Computed values

At the r2SCAN on r2SCAN+rVV10 geometries level, a free-standing (011) slab of polar orthorhombic (Pca21) ZrO₂ with 12 cation layers (polarization along c, per 38 Å² cell: 3 H₂O on each side, 1 H⁺ removed from the positive side and added to the negative side) (remark: not checked against measurements) shows a γ_surf (mean of both faces, relative to the crystal and free H2O at 0 K) of -0.2 J/m² and an energy above the monoclinic bulk (space group P21/c), with H₂O referenced to the free molecule at 0 K of 16.8 meV per cation. In experiments on Co (Fm-3m), the mean surface energy is 2.282 J/m² (high temperature, near melting point). According to r2SCAN+rVV10 on rescaled PBEsol geometries, the (303̄2) surface of hexagonal Co [P6₃/mmc] (unreconstructed stepped surface, (101̄1) terraces with closely spaced top two planes, edge termination second lowest in PBEsol energy, with 6-fold coordinated Co as its least coordinated atom) (remark: not checked against measurements; a single point with large forces left, so relaxing it would change the energy) has a γ_surf of 3.0 J/m².